amorphous HfO2 bearing 6.7 OH groups per square nanometer, F atom (bonded to C, and to Hf of the surface) of intact adsorbed CH2F2, surface concentration Γ = 0.84 nm⁻²
functional: r2SCAN ΔSCF on r2SCAN+rVV10 geometries
remark: not checked against measurements; one small patch, and a learned potential made the glass
F 1s XPS chemical shift referenced to the F atom bonded to C in the free CH2F2 molecule: -1.02 eV
initial-state contribution to the F 1s core-level shift relative to F bonded to C in gas-phase CH2F2: 0.76 eV
final-state contribution to the F 1s core-level shift relative to F bonded to C in gas-phase CH2F2: -1.78 eV

pristine (-111) facet of m-ZrO2, F atom (bonded to S; one of 5 alike) of intact adsorbed SF6, surface concentration Γ = 0.75 nm⁻²
functional: PBEsol ΔSCF on r2SCAN+rVV10 geometries
remark: not checked against measurements; less sure, as electrons probably drifted into a level that the hole pulls down
F 1s XPS chemical shift referenced to the F atom bonded to S in the free SF6 molecule: -0.55 eV